Calculated properties

We ran optB88-vdW on SrCa3Pt8 (Cm) and found that its electronic density of states near the Fermi level (within about 0.4 eV) is 0.570 states/eV per atom.